Calculations on one triplet O2 molecule in vitreous Y2O3 (at one cell's bottleneck, in a ring of 4 Y and 4 O atoms, centred 1.74 Å from the nearest atom of the undisturbed glass, closest contact O to O 2.08 Å) with r2SCAN+rVV10 (remark: a learned potential made the glass; the search can miss sites where the gas takes an electron or reacts; for the intact gas, which may also react with the glass; the gas is partly an ion, which semilocal DFT favours; some of the gas's spin passes to the glass; the barrier is only a lower bound for its path) yield a jump length across the barrier of 1.9 Å, a maximum net host-atom displacement Δr_max for the jump of 0.3 Å, a hopping barrier for that one jump from its shallower minimum, using coarser settings of 0.09 eV and a single-hop migration barrier from the deeper site (coarser settings) of 0.64 eV.

With r2SCAN+rVV10 with HSE06 band edges, we obtain for Mn at an interstitial site in 3R-moly disulfide [No. 160] (with the pure elements as reservoirs) (remark: a lower state may be missing; not checked against measurements) a formation energy for E_F in the middle of the band gap of 0.59 eV and an equilibrium charge state for a mid-gap Fermi level of 2 e.

Calculations on the reaction Zn-O + HF → Zn-F + H-O of one molecule with one Zn-O bond in vitreous Zn2SiO4 (at one 2.09 Å bond picked as typical, with the attacked Zn bonded to 4 O, and the leaving O to 1 Si and 3 Zn at angles of 89°, 104° and 121° to the bond) with r2SCAN on r2SCAN+rVV10 geometries (remark: the same calculation in r2SCAN+rVV10 missed its lab check on reaction energies; a learned potential made the glass; other bonds change too; the search is unsure in glasses with a metal; the molecule falls apart with no barrier) yield a reaction energy ΔE referenced to the isolated molecule and the bare glass, negative if favorable of 0.51 eV.

Calculations on an unsaturated bond on a Ge atom bonded to three other Ge atoms, close to the interface of GeO2 on Ge(001) (1.5 Å into the Ge from interface 2, total charge -1, reaction: Ge-H → H in one of that atom's back bonds) with r²SCAN (remark: one path at one site in one model; not checked against measurements) yield a reverse reaction barrier of 0.37 eV.

With r²SCAN, we obtain for an O atom (bonded to 2 In and 2 Zn; 2.52 Å from the defect) at an O vacancy (charge +2; the missing O was bonded to 1 In and 4 Zn; nearest metals Zn at 2.0 Å, Zn at 2.1 Å, Zn at 2.3 Å, In at 2.4 Å and Zn at 3.0 Å) in amorphous oxide of In and Zn in the atomic ratio 1:3 (remark: such values missed their lab check; a learned potential made the glass; includes a lasting rearrangement of the glass) a C_Q(¹⁷O) of 2.72 MHz and an electric field gradient asymmetry parameter of 0.30.

Calculations on an intermediate species in the vapor-phase ligand exchange of GaH(C2H5)2 with BH3 producing GaH2(C2H5) and BH2CH2CH3 (singlet, with both the old and the new bonds) with ωB97M-V//ωB97X-D3(BJ) (remark: not checked against measurements) yield an enthalpy minus the summed enthalpies of the isolated reactants, all at 298 K of -113.0 kJ/mol.

With PBEsol ΔSCF on r2SCAN+rVV10 geometries, we obtain for an N atom (in C7H11HfN; bonded to 2 C and Hf; accepting an H bond from O) of the adsorbed product of the step O-Hf(C5H5)(NMe2)2* + H → O-Hf(C5H5)(NMe2)* + HNMe2 (earlier: HfCp(NMe2)3 binds at O-H and loses NMe2 as HNMe2) on α-cristobalite SiO2(101) with 4.9 Q³ silanols/nm² (coverage 0.61 per nm²) (remark: not checked against measurements; the product may have lower forms) a N 1s binding-energy shift relative to gas-phase HfCp(NMe2)3 (N bonded to 2 C and Hf), averaged over 3 atoms of this kind of 0.10 eV.

With HSE06 on r2SCAN geometries, we obtain for an O atom (bonded to 1 In, 1 Ga and 1 Zn; 2.90 Å from the defect) at an O vacancy holding one H (charge +1; as H on metal; the missing O was bonded to 4 In; nearest metals In at 2.1 Å, In at 2.2 Å, In at 2.6 Å, In at 2.6 Å and In at 3.7 Å) in amorphous In-Ga-Zn oxide (In:Ga:Zn = 3:1:1) (remark: such values missed their lab check; a learned potential made the glass) a C_Q(¹⁷O) of 4.73 MHz.

With optB88-vdW//rev-vdW-DF2, we obtain for the surface reaction RuH2(PF3)4_ads → RuH(PF3)4_ads + H_ads on RuAl(110), Al/Ru termination (remark: this method puts whole depositions too far uphill; a pose with a barely broken bond is lower) an energy change of the surface reaction, each species adsorbed on its own of -1.88 eV.

Calculations on the Zr-O pair (Zr_Hf–O_i) in monoclinic hafnium(IV) oxide (charge -1, spin 1/2, about C1 symmetry, nucleus: Hf with 8 O at 2.06 to 2.31 Å, 2.1 Å from the atom with the most spin) with PBEsol on HSE06 geometries (remark: this charge is never the stable one) yield an atomic spin population (Voronoi partitioning) of -0.011 electrons.

With HSE06, we obtain for a near-interface V_C at SiO2/4H-SiC(1-100) (0.2 Å into the 4H-SiC from interface 2, at a site bonded to 1 O + 3 Si) (remark: one site in one model; the defect moves or rebonds away from this site) a net spin moment, q = +2 of 0.00 μB and a minimum O-Si distance across the vacancy (q = +2) of 1.82 Å.

Calculations on Ti on Ga's site next to a vacancy of Ga in β-Ga2O3 [C2/m] (in its lowest form at each charge) with r²SCAN (remark: the spin is unsure; one charge would lose its carrier to a band; not checked against measurements) yield a donor level (1+/0) above E_v of -0.08 eV, a pressure coefficient of the (+1/0) transition level relative to the valence band maximum of -18 meV/GPa and a d(E_C − E_T)/dp, +1/0 level of 63 meV/GPa.

Calculations on a Si atom (bonded to 4 O at 1.60 to 1.64 Å; 7.4 Å from the defect's centre; 1.5 Å into the amorphous SiO2 from the other interface) at interstitial H (charge +1; 5.7 Å into the amorphous SiO2 from the interface) in a stack of amorphous HfO2 on an amorphous SiO2 substrate with r2SCAN ΔSCF on HSE06 geometries (remark: atoms' shifts narrowly missed their lab check; one small model of the interface; the frozen core made Si's shifts 12% too large in test molecules) yield a ΔE_B(Si 2p) relative to the same atom in the defect-free system of 0.26 eV.

Calculations on an ordered monolayer of the sulfonic acid C8H18O3S (R-SO3H → RSO3* + ½ H2, R = octyl) on clean gold (111) surface (3.43 molecules per nm², 1 per cell) with rev-vdW-DF2 (remark: this kind of calculation missed its lab check; such tilts were far too large; without the herringbone reconstruction) yield an off-normal tilt of the molecular chains of 50 °.

With HISS, we obtain for a Bi substitutional on Al in rhombohedral lanthanum aluminium oxide [No. 167] (net spin 0 μB at charge +2 and 1 μB at charge +1) (remark: one charge is never the lowest (negative U); such values missed their lab check) a vertical optical emission energy, conduction band to defect, charge +2 before capture of 0.82 eV, a vertical photoionization energy for electron emission from charge state +1 of 3.84 eV, a vertical emission energy for radiative hole capture at charge state +1 of 2.32 eV and an E_abs for hole photoemission to the valence band from q = +2 (vertical) of 5.34 eV.

Calculations on O_i in a-In-Zn-O (In:Zn = 1:5) (mean over sites) with DD-PBE0 + transition-state theory with r2SCAN prefactors (remark: a learned potential made the glass; not checked against measurements; it may sooner change its charge at most sites; a lower hop is often missed) yield a log10 ν for the lowest-barrier O–O bond handover to another pair of O, ν in s⁻¹, q = 0, at 100 °C of -5.7, a log10 ν for the lowest-barrier O–O bond handover to another pair of O, ν in s⁻¹, q = 0, at 250 °C of -0.3 and a log10 ν for the lowest-barrier O–O bond handover to another pair of O, ν in s⁻¹, q = 0, at 400 °C of 2.7.

With r2SCAN with semicore states, we obtain for an In atom (bonded to 5 O at 2.07 to 2.23 Å) in amorphous In-Ga oxide (In:Ga = 2:1) (defect-free, quenched sample 5) (remark: such values missed their lab check, which had only other elements; a learned potential made the glass; the sign means little, as η is near 1) a C_Q(¹¹⁵In) of 214 MHz.

With r2SCAN ΔSCF, we obtain for a Ga atom (neighbours O at 1.82, 1.83, 1.88 and 1.96 Å; nearest metal Zn at 2.91 Å; 2.09 Å from the defect) at an O vacancy (charge +2; the missing O was bonded to 2 In and 1 Ga; nearest metals In at 2.0 Å, Ga at 2.1 Å, Ga at 2.5 Å, In at 2.7 Å and Ga at 3.3 Å) in melt-quenched amorphous InGaZnO4 (quench rate 3 K/ps) (remark: not checked against measurements; a learned potential made the glass; without the cell's charged background, about 0.2 eV higher per unit of positive charge) a Ga 2p core-level shift (CLS) from the mean Ga binding energy in the pristine film of 0.13 eV.

With r2SCAN+rVV10//rev-vdW-DF2, we obtain for the elementary step CH3CH2I* → C2H5* + I* on the Ru(0001) surface precovered by 3.1 Me-amd nm⁻² (1.59 nm² cell, Me-amd: N,N'-dimethylacetamidinate) (remark: the same calculation in rev-vdW-DF2 missed its lab check on clean surfaces' barriers; any barrier to entering the layer is left out) an apparent activation energy relative to the gas-phase reactant of -0.56 eV.

Calculations on an O atom (bonded to 2 Ga and 2 Zn at 1.89 to 2.11 Å) in amorphous oxide of Ga and Zn in the atomic ratio 5:1 (defect-free, quenched sample 8) with r2SCAN with semicore states (remark: such values missed their lab check; a learned potential made the glass) yield a C_Q(¹⁷O) of 3.52 MHz.

Calculations on the aqueous reaction SiF3-NHSi(NH2)3 + F⁻ (Si–N cleavage, SiN_x cluster model) (3 further explicit waters, etchant at 1 mol/L, associative path) with ωB97M-V/SMD//B3LYP-D4 (remark: this method missed its lab check) yield an electronic energy ΔE of the third reaction intermediate (adduct) measured from the separated reactants of -91.5 kJ/mol, an electronic energy of TS4 (H transfer) relative to the separated reactants of -61.7 kJ/mol, an electronic energy of the fourth intermediate (an adduct) with respect to the isolated reactants of -142.5 kJ/mol, an electronic energy of the fifth saddle point (breaking of the silicon–nitrogen bond) measured from the separated-reactant limit of -114.1 kJ/mol and an electronic energy ΔE of the product complex referenced to the free reactants of -129.2 kJ/mol.

Calculations on F on O's site next to N on O's site in MgO [Fm-3m] (charge +1, spin 1/2, about C2 symmetry, nucleus: Mg with 4 O at 2.02 to 2.10 Å, 1 N at 2.10 Å and 1 F at 2.25 Å, 2.1 Å from the atom with the most spin, mean of 2 alike) with HSE06 (remark: the sign means little, as η is near 1) yield a C_Q(²⁵Mg) of 8.51 MHz and an asymmetry parameter η of 0.90.

Calculations on an N atom (bonded to 2 C and Sn; one of 2 alike) of intact adsorbed Sn(NMe2)4 on bare Cu(111) surface (coverage 0.67 per nm²) with r2SCAN ΔSCF on r2SCAN+rVV10 geometries (remark: its lab check passed, but had no case like this; partly dissociated, with a bond stretched by over 18%; at best metastable, as a reacted form is lower) yield a N 1s core-level binding energy (CLBE, Fermi-level reference, aligned to one measured peak) of 397.20 eV.

With LDA, we obtain for perovskite BaTiO3 with 4 K for Ba and 4 Nb for Ti in 8 formula units (one quasi-random cell, stress-free, space group Cc, pseudocubic axes a ≤ b ≤ c) (remark: not checked against measurements) an a-axis lattice constant of 3.951 Å, a lattice parameter b of 3.968 Å, a c-axis lattice constant of 3.968 Å, a volume per formula unit of 62.20 Å^3, a mean interoctahedral B–X–B bond angle of 175.3 ° and a largest deviation of α, β or γ from 90° of 0.1 °.

Calculations on gaseous ScEt3 (name: triethylscandium) with ωB97M-V without VV10//ωB97X-D3(BJ) (remark: not checked against measurements) yield a rotationally averaged electronic polarisability in the static limit of 17.1 Å^3.

With r2SCAN with HSE06 band edges, we obtain for Si at an interstitial site in zinc-blende boron monophosphide (remark: a lower state may be missing; an unsure finite-size correction; unreliable, as a larger cell changes the relaxation energy greatly) a relaxation energy for electron capture in charge state +2 of 0.58 eV.

With r2SCAN+rVV10 with PBEsol's Born charges and ε∞, we obtain for the perovskite polymorph of LaLuO3 ((111) film at +2% biaxial strain, space group P21/c, pseudocubic axes a ≤ b ≤ c, single domain at 0 K and fixed strain) (remark: not checked against measurements) an effective out-of-plane k value over ±1 MV/cm of 31.1, an electric-field-induced polarisation normal to the film plane at 1 MV/cm of 2.66 μC/cm² and an out-of-plane W_st at 1 MV/cm of 1.35 J/cm³.

Calculations on a K substitutional on Cd in hexagonal cadmium(II) selenide with HSE06 (remark: this charge state isn't settled) yield a d_NN(K–Se) at q = +1 of 3.04 Å and a K displacement from the ideal lattice site, charge state +1 of 2.07 Å.

Calculations on an O vacancy near the interface of orthorhombic HfO2(100) on amorphous Al2O3 (1.9 Å into the amorphous Al2O3 from interface 2, at a site bonded to 3 Al) with r²SCAN (remark: one site in one model; not converged with the cell's size; a lower structure may be missing; the same calculation in HSE06 missed its lab check) yield an effective Hubbard correlation energy U of the defect at charge +1 of -1.18 eV.

With DD-r2SCAN, we obtain for As on Si's site next to interstitial F in diamond cubic Si [Fd-3m] (net spin 0 μB at charge +2 and 1 μB at charge +1) (remark: one charge is never the lowest (negative U); the pair isn't bound at some charges; such values missed their lab check) a free-to-bound emission linewidth at 0 K (electron capture in charge state +2) of 0.09 eV and an emission linewidth at 0 K for hole capture by the +1 charge state of 0.20 eV.

With r²SCAN, we obtain for an SnS-type monolayer of GeS (at +4% biaxial strain, in a form that is relaxed from a start with the two planes slid opposite ways, and the metals close together between the chalcogens, on the polar form's lattice) (remark: not checked against measurements) an E − E_polar of 28.89 meV per 4-atom cell.

Calculations on the aqueous cleavage of the Ge-Si bond of Ge(OH)-Si at a corner of a ten-atom cage cut from silicon and capped with H, as on a (111) face, with Si elsewhere (a cluster model of SiGe) by OH⁻ (3 further explicit waters, etchant at 1 mol/L, associative path) with ωB97M-V/SMD//B3LYP-D4 (remark: this method missed its lab check) yield a ΔG(separated reactants → reactant complex) at 25 °C of 7.1 kJ/mol, a Gibbs energy of activation Δ‡G for TS1 measured from the isolated reactants (formation of the Ge-O bond, 25 °C) of 61.3 kJ/mol, a Gibbs energy change from the separated reactants to the first intermediate (adduct) at 25 °C of 56.2 kJ/mol, a Gibbs free energy change at 25 °C from the separated reactants to the second intermediate, with the bond broken and a new group bonded to the central atom of 64.8 kJ/mol, a ΔG(TS3, H transfer) vs. separated reactants at 25 °C of 97.1 kJ/mol and a relative free energy of the product complex (PC) at 25 °C, with the sum of the isolated reactants set to zero of 7.0 kJ/mol.